compound & symmetry & case & functional & remark & result \\
\hline
monoclinic HfSn2S2Te2Se2 & Cm & - & rev-vdW-DF2 & - & average nearest-neighbor distance around Se (CN = 3) 2.748 Å; average nearest-neighbor distance around Te (CN = 3) 2.953 Å \\
SrPt2InSb & P21/m & (010) surface, 9.0 Å film & r2SCAN+SOC & doubtful: it includes the strain energy of another functional's geometry & γ_surf 0.82 J/m² \\
Ca3Pt2Ni7 & R-3m & neutral Ni-on-Pt antisite, 36-atom cell & HSE06 & - & DOS near EF (about ±0.4 eV) 0.243 states/eV per atom; spin polarization near the Fermi level -8.61 %; maximum spin magnetic moment on a single atom 1.004 Bohr magnetons \\
cubic TiW7 & Im-3m & hafnium dopant on a titanium site (Hf_Ti), 1/4 substitution & vdW-DF-cx & - & DOS near EF (about ±0.4 eV) 0.447 states/eV per atom \\
orthorhombic Cd6S5Se & C222 & - & HISS & - & mh* (harmonic average over directions) 0.376 m₀ \\
cubic ScHfRhCo & F-43m & - & HISS & - & DOS near EF (about ±0.4 eV) 0.279 states/eV per atom; spin polarization near the Fermi level 66.67 %; maximum spin magnetic moment on a single atom 1.727 Bohr magnetons \\
La4Al3InSe8 & Cm & - & r2SCAN & - & volume per atom 25.5 Å³/atom \\
monoclinic Hf3Ta2S2Se8 & Cm & neutral tantalum monovacancy (V_Ta) (next to 1 S and 5 Se), 30-atom cell, μi = μi(pure element) & rev-vdW-DF2 & doubtful: it includes the strain energy of another functional's geometry & ΔEf 3.38 eV \\